[rev-vdW-DF2] ordered WS0.5SeTe0.5 (#156): volume per atom = 21.0 Å³ per atom